TiN(111), with a full layer of O in the places of the next N, and H on one O in three, carrying the product of Ru(chd)(CO)3 → Ru(chd)(CO)2* + CO, reaction Ru(chd)(CO)2* + H2 → Ru(chd)(CO)(H2)* + CO, slab cell with a surface area of 0.93 nm²; optB88-vdW//r²SCAN+rVV10 (remark: not checked against measurements; the ligand could probably leave far faster unaided; the saddle may be that of another motion); barrier height measured from the adsorbed state: 1.61 eV; transition-state energy relative to the separated reactants: 1.46 eV; maximum barrier from a local minimum on the reaction path: 1.55 eV
a-HfO2 with a surface OH coverage of 6.7 per nm², reaction SiMe3(NEt2) → SiMe3* + NEt2* (with one of the surface's OH pulled off it and onto the Si, so that the unit has no bond to the surface; SiMe3(NEt2) = (diethylamino)trimethylsilane), slab cell with a surface area of 1.19 nm²; rev-vdW-DF2//r²SCAN+rVV10 (remark: r2SCAN+rVV10 missed its lab check on barriers; one patch of a glass that a learned potential made); barrier height measured from the adsorbed state: 1.71 eV; transition-state energy relative to the separated reactants: 0.79 eV